Calculated properties

Within DFT (r2SCAN), an O atom (bonded to 2 In and 1 Ga; 3.66 Å from the defect) at an O vacancy (charge +2; the missing O was bonded to 1 In and 2 Ga; nearest metals Ga at 2.2 Å, Ga at 2.3 Å, In at 2.5 Å, Ga at 2.8 Å and Ga at 3.6 Å) in amorphous In-Ga oxide (In:Ga = 1:1) (remark: such values missed their lab check; a learned potential made the glass) is found to have a nuclear quadrupole coupling constant C_Q of ¹⁷O of 4.79 MHz and a ηQ of 0.60.

An O atom (bonded to 1 Ga and 2 Zn at 1.82 to 1.98 Å) in amorphous Ga-Zn oxide (Ga:Zn = 1:2) (defect-free, quenched sample 6) was studied in HSE06 on r²SCAN geometries (remark: such values missed their lab check; a learned potential made the glass; the sign means little, as η is near 1), where its nuclear quadrupole coupling constant C_Q of ¹⁷O equals 5.16 MHz.

Within LAK on r²SCAN geometries, an O atom (bonded to 3 Ga; 2.49 Å from the defect) at an O vacancy holding one H (charge +1; as H on metal; the missing O was bonded to 3 Ga; nearest metals Ga at 1.6 Å, Ga at 2.0 Å, Ga at 3.0 Å, Ga at 3.1 Å and Zn at 3.3 Å) in amorphous gallium-zinc oxide (5:1 Ga:Zn) (remark: such values missed their lab check; a learned potential made the glass; includes a lasting rearrangement of the glass) is found to have a nuclear quadrupole coupling constant C_Q of ¹⁷O of 5.18 MHz.

Within LAK on r²SCAN geometries, an O atom (bonded to 1 In and 2 Ga; 3.61 Å from the defect) at an O vacancy holding one H (charge -1; as H on metal; the missing O was bonded to 2 In and 2 Ga; nearest metals Ga at 1.8 Å, In at 2.4 Å, Ga at 2.5 Å, In at 3.1 Å and In at 3.3 Å) in amorphous In-Ga-Zn oxide (In:Ga:Zn = 2:3:1) (remark: such values missed their lab check; a learned potential made the glass; it may ionize in a larger cell; metals trap two of the electrons, and in HSE06 such forms are almost never as stable as charge +1) is found to have a nuclear quadrupole coupling constant C_Q of ¹⁷O of 5.11 MHz.

An O atom (bonded to 2 In and 2 Zn; 2.42 Å from the defect) at an O vacancy with one H 2.7 Å away (charge -1; as H on metal; the missing O was bonded to 1 In, 1 Ga and 1 Zn; the metals nearest to the vacant site are In at 1.3 Å, Ga at 1.6 Å, Zn at 2.7 Å, In at 3.1 Å and Ga at 3.4 Å) in a-InGaZnO₄ model prepared by cooling at 270 K/ps was studied in DFT (r2SCAN) (remark: such values missed their lab check; a learned potential made the glass; metals trap two of the electrons, and in HSE06 such forms are almost never as stable as charge +1), where its nuclear quadrupole coupling constant C_Q of ¹⁷O equals 1.89 MHz and its ηQ equals 0.51.

Within LAK on r²SCAN geometries, an O atom (bonded to 4 Zn; 3.57 Å from the defect) at an O vacancy with one H 3.1 Å away (charge -1; as H on metal; the missing O was bonded to 1 In, 1 Ga and 2 Zn; the metals nearest to the vacant site are In at 1.7 Å, In at 2.1 Å, Zn at 2.2 Å, Ga at 2.7 Å and Zn at 3.2 Å) in In-Ga-Zn oxide (amorphous, 1:1:2 metal atomic ratio) (remark: such values missed their lab check; a learned potential made the glass; metals trap two of the electrons, and in HSE06 such forms are almost never as stable as charge +1; includes a lasting rearrangement of the glass) is found to have a nuclear quadrupole coupling constant C_Q of ¹⁷O of 5.17 MHz.

An O atom (bonded to 1 Ga and 2 Zn at 1.85 to 2.02 Å) in amorphous gallium-zinc oxide (1:1 Ga:Zn) (quenched structure 5, no defects) was studied in HSE06 on r²SCAN geometries (remark: such values missed their lab check; a learned potential made the glass), where its nuclear quadrupole coupling constant C_Q of ¹⁷O equals 2.90 MHz.

Within HSE06 on r²SCAN geometries, an O atom (bonded to 3 In and 1 Ga; 2.75 Å from the defect) at an O vacancy (charge 0; the missing O was bonded to 1 In and 2 Ga; nearest metals In at 1.8 Å, Ga at 1.8 Å, Ga at 2.7 Å, Ga at 3.0 Å and In at 3.6 Å) in amorphous indium-gallium oxide (2:1 In:Ga) (remark: such values missed their lab check; a learned potential made the glass; the structure isn't a minimum in HSE06; it may ionize in a larger cell) is found to have a nuclear quadrupole coupling constant C_Q of ¹⁷O of -2.50 MHz.

An O atom (bonded to 1 In and 3 Zn; 2.90 Å from the defect) at an O vacancy with one H 3.5 Å away (charge -1; as H on metal; the missing O was bonded to 1 In and 3 Zn; the metals nearest to the vacant site are In at 1.6 Å, Zn at 1.9 Å, Zn at 2.6 Å, Zn at 2.6 Å and Zn at 3.0 Å) in amorphous indium-zinc oxide (1:5 In:Zn) was studied in HSE06 on r²SCAN geometries (remark: such values missed their lab check; a learned potential made the glass; metals trap two of the electrons, and in HSE06 such forms are almost never as stable as charge +1; includes a lasting rearrangement of the glass), where its nuclear quadrupole coupling constant C_Q of ¹⁷O equals 2.59 MHz.

Within DFT (r2SCAN), an O atom (bonded to 4 Zn at 1.96 to 2.03 Å) in amorphous gallium-zinc oxide (1:5 Ga:Zn) (quenched structure 4, no defects) (remark: such values missed their lab check; a learned potential made the glass) is found to have a nuclear quadrupole coupling constant C_Q of ¹⁷O of 3.40 MHz and a ηQ of 0.41.

Within DFT (r2SCAN), an O atom (bonded to 2 In and 1 Ga; 2.61 Å from the defect) at an O vacancy (charge +2; the missing O was bonded to 2 In and 2 Ga; nearest metals Ga at 2.3 Å, In at 2.3 Å, Ga at 2.4 Å, In at 2.6 Å and Ga at 3.4 Å) in amorphous indium-gallium oxide (3:1 In:Ga) (remark: such values missed their lab check; a learned potential made the glass; includes a lasting rearrangement of the glass) is found to have a nuclear quadrupole coupling constant C_Q of ¹⁷O of 6.15 MHz and a ηQ of 0.47.

An O atom (bonded to 2 Ga and 2 Zn; 3.63 Å from the defect) at interstitial H (charge +1; as a hydroxyl; nearest metals Ga at 2.4 Å, Ga at 2.6 Å, Ga at 2.8 Å, In at 3.1 Å and Zn at 3.1 Å) in In-Ga-Zn oxide (amorphous, 2:1:1 metal atomic ratio) was studied in DFT (r2SCAN) (remark: such values missed their lab check; a learned potential made the glass), where its nuclear quadrupole coupling constant C_Q of ¹⁷O equals -3.15 MHz and its ηQ equals 0.59.

Within HSE06 on r²SCAN geometries, an O atom (bonded to 3 In and 1 Zn; 2.59 Å from the defect) at an O vacancy with one H 2.0 Å away (charge -1; as H on metal; the missing O was bonded to 1 In, 1 Ga and 1 Zn; the metals nearest to the vacant site are Zn at 1.6 Å, Ga at 1.7 Å, In at 2.3 Å, Zn at 3.4 Å and In at 3.4 Å) in amorphous In-Ga-Zn oxide (In:Ga:Zn = 5:1:6) (remark: such values missed their lab check; a learned potential made the glass; it may ionize in a larger cell; metals trap two of the electrons, and in HSE06 such forms are almost never as stable as charge +1) is found to have a nuclear quadrupole coupling constant C_Q of ¹⁷O of -3.37 MHz.

An O atom (bonded to 1 In, 2 Ga and 1 Zn at 1.90 to 2.24 Å) in In-Ga-Zn oxide (amorphous, 1:3:6 metal atomic ratio) (quenched structure 5, no defects) was studied in HSE06 on r²SCAN geometries (remark: such values missed their lab check; a learned potential made the glass), where its nuclear quadrupole coupling constant C_Q of ¹⁷O equals 2.08 MHz.

Within LAK on r²SCAN geometries, an O atom (bonded to 1 In and 2 Ga; 3.41 Å from the defect) at interstitial H (charge -1; as H on metal; nearest metals In at 1.7 Å, In at 2.3 Å, Ga at 3.0 Å, In at 3.1 Å and Ga at 3.1 Å) in amorphous In-Ga oxide (In:Ga = 1:2) (remark: such values missed their lab check; a learned potential made the glass; usually not the lowest form at this charge) is found to have a nuclear quadrupole coupling constant C_Q of ¹⁷O of 5.67 MHz.

An O atom (bonded to 1 In and 2 Ga; 3.97 Å from the defect) at interstitial H (charge -1; as a hydroxyl; nearest metals Zn at 2.3 Å, Zn at 2.3 Å, Zn at 2.5 Å, Zn at 2.6 Å and Zn at 2.8 Å) in amorphous In-Ga-Zn oxide (In:Ga:Zn = 2:1:3) was studied in LAK on r²SCAN geometries (remark: such values missed their lab check; a learned potential made the glass; metals trap two of the electrons, and in HSE06 such forms are almost never as stable as charge +1; includes a lasting rearrangement of the glass), where its nuclear quadrupole coupling constant C_Q of ¹⁷O equals 4.02 MHz.

Within LAK on r²SCAN geometries, an O atom (bonded to 4 In; 3.48 Å from the defect) at an O vacancy holding one H (charge +1; as H on metal; the missing O was bonded to 2 In and 1 Ga; nearest metals In at 1.8 Å, In at 2.2 Å, Ga at 2.8 Å, In at 3.2 Å and In at 3.6 Å) in In-Ga-Zn oxide (amorphous, 10:1:1 metal atomic ratio) (remark: such values missed their lab check; a learned potential made the glass; the sign means little, as η is near 1) is found to have a nuclear quadrupole coupling constant C_Q of ¹⁷O of 0.89 MHz.

An O atom (bonded to 3 Ga; 2.64 Å from the defect) at interstitial H (charge -1; as H on metal; nearest metals Ga at 1.6 Å, Ga at 2.5 Å, Ga at 3.0 Å, Ga at 3.2 Å and Ga at 3.3 Å) in amorphous Ga2O3 was studied in LAK on r²SCAN geometries (remark: such values missed their lab check; a learned potential made the glass; usually not the lowest form at this charge; includes a lasting rearrangement of the glass), where its nuclear quadrupole coupling constant C_Q of ¹⁷O equals 4.74 MHz.

Within DFT (r2SCAN), an O atom (bonded to 3 Ga; 2.33 Å from the defect) at interstitial H (charge -1; as H on metal; nearest metals Ga at 1.8 Å, In at 1.9 Å, Ga at 2.2 Å, Ga at 3.2 Å and Ga at 3.3 Å) in amorphous In-Ga-Zn oxide (In:Ga:Zn = 1:4:1) (remark: such values missed their lab check; a learned potential made the glass; usually not the lowest form at this charge; includes a lasting rearrangement of the glass) is found to have a nuclear quadrupole coupling constant C_Q of ¹⁷O of 5.57 MHz and a ηQ of 0.61.

Within HSE06 on r²SCAN geometries, an O atom (bonded to 3 In; 3.22 Å from the defect) at an O vacancy (charge +2; the missing O was bonded to 1 In and 2 Zn; nearest metals Zn at 2.0 Å, Zn at 2.1 Å, In at 2.3 Å, Zn at 3.2 Å and In at 3.6 Å) in amorphous indium-zinc oxide (5:1 In:Zn) (remark: such values missed their lab check; a learned potential made the glass) is found to have a nuclear quadrupole coupling constant C_Q of ¹⁷O of 3.66 MHz.

An O atom (bonded to 3 In and 1 Ga; 3.02 Å from the defect) at an O vacancy with one H 2.0 Å away (charge -1; as H on metal; the missing O was bonded to 3 In and 1 Ga; the metals nearest to the vacant site are Ga at 1.8 Å, In at 1.8 Å, In at 2.2 Å, In at 2.4 Å and Ga at 3.8 Å) in In-Ga-Zn oxide (amorphous, 3:2:1 metal atomic ratio) was studied in HSE06 on r²SCAN geometries (remark: such values missed their lab check; a learned potential made the glass; it may ionize in a larger cell; metals trap two of the electrons, and in HSE06 such forms are almost never as stable as charge +1), where its nuclear quadrupole coupling constant C_Q of ¹⁷O equals 3.21 MHz.

Within LAK on r²SCAN geometries, an O atom (bonded to 3 In; 3.65 Å from the defect) at an O vacancy holding one H (charge -1; as H on metal; the missing O was bonded to 3 In and 1 Zn; nearest metals In at 1.9 Å, In at 2.1 Å, In at 2.6 Å, Zn at 2.7 Å and In at 2.9 Å) in amorphous indium-zinc oxide (2:1 In:Zn) (remark: such values missed their lab check; a learned potential made the glass; it may ionize in a larger cell; metals trap two of the electrons, and in HSE06 such forms are almost never as stable as charge +1) is found to have a nuclear quadrupole coupling constant C_Q of ¹⁷O of 4.26 MHz.

An O atom (bonded to 1 In and 2 Ga; 2.78 Å from the defect) at an O vacancy (charge 0; the missing O was bonded to 3 Ga; nearest metals Ga at 1.9 Å, Ga at 2.2 Å, Ga at 2.4 Å, Ga at 2.6 Å and Ga at 3.9 Å) in amorphous In-Ga oxide (In:Ga = 1:5) was studied in LAK on r²SCAN geometries (remark: such values missed their lab check; a learned potential made the glass), where its nuclear quadrupole coupling constant C_Q of ¹⁷O equals 4.36 MHz.

Within DFT (r2SCAN), an O atom (bonded to 2 Ga and 1 Zn; 2.93 Å from the defect) at an O vacancy (charge 0; the missing O was bonded to 2 Ga and 1 Zn; nearest metals Ga at 1.5 Å, Ga at 1.6 Å, Zn at 2.4 Å, Zn at 3.1 Å and Ga at 3.2 Å) in amorphous gallium-zinc oxide (2:1 Ga:Zn) (remark: such values missed their lab check; a learned potential made the glass) is found to have a nuclear quadrupole coupling constant C_Q of ¹⁷O of 3.02 MHz and a ηQ of 0.65.

An O atom (bonded to 2 In and 1 Zn at 2.00 to 2.08 Å) in In-Ga-Zn oxide (amorphous, 5:1:3 metal atomic ratio) (quenched structure 5, no defects) was studied in HSE06 on r²SCAN geometries (remark: such values missed their lab check; a learned potential made the glass), where its nuclear quadrupole coupling constant C_Q of ¹⁷O equals 5.84 MHz.

An O atom (bonded to 2 In, 1 Ga and 1 Zn; 3.51 Å from the defect) at an O vacancy (charge 0; the missing O was bonded to 2 In and 2 Zn; nearest metals Zn at 1.5 Å, In at 1.9 Å, In at 2.3 Å, Zn at 2.3 Å and Zn at 3.5 Å) in amorphous In-Ga-Zn oxide (In:Ga:Zn = 3:1:1) was studied in HSE06 on r²SCAN geometries (remark: such values missed their lab check; a learned potential made the glass; it may ionize in a larger cell), where its nuclear quadrupole coupling constant C_Q of ¹⁷O equals -1.31 MHz.

Within HSE06 on r²SCAN geometries, an O atom (bonded to 1 In and 3 Zn; 3.27 Å from the defect) at an O vacancy (charge +2; the missing O was bonded to 2 In and 2 Zn; nearest metals In at 2.4 Å, Zn at 2.5 Å, Zn at 2.7 Å, In at 2.8 Å and Zn at 2.9 Å) in amorphous In-Zn oxide (In:Zn = 1:2) (remark: such values missed their lab check; a learned potential made the glass; includes a lasting rearrangement of the glass) is found to have a nuclear quadrupole coupling constant C_Q of ¹⁷O of 2.47 MHz.

An O atom (bonded to 2 In and 2 Zn; 3.64 Å from the defect) at interstitial H (charge -1; as a hydroxyl; nearest metals In at 2.4 Å, In at 2.5 Å, Zn at 2.6 Å, Zn at 2.8 Å and In at 3.0 Å) in amorphous indium-zinc oxide (1:3 In:Zn) was studied in DFT (r2SCAN) (remark: such values missed their lab check; a learned potential made the glass; it may ionize in a larger cell; metals trap two of the electrons, and in HSE06 such forms are almost never as stable as charge +1), where its nuclear quadrupole coupling constant C_Q of ¹⁷O equals 3.55 MHz and its ηQ equals 0.29.

An O atom (bonded to 2 In and 2 Zn; 2.60 Å from the defect) at interstitial H (charge +1; as a hydroxyl; nearest metals Ga at 2.4 Å, In at 2.5 Å, In at 2.5 Å, Zn at 2.7 Å and Ga at 2.9 Å) in In-Ga-Zn oxide (amorphous, 1:3:2 metal atomic ratio) was studied in LAK on r²SCAN geometries (remark: such values missed their lab check; a learned potential made the glass), where its nuclear quadrupole coupling constant C_Q of ¹⁷O equals 2.02 MHz.